Q: What does MACE-MPA-0 (machine-learned potential) give for C₃H₇SbO₂ in P1̄ (remark: doubtful: it includes the strain energy of another functional's geometry)?
A: The formation energy is -0.34 eV per atom.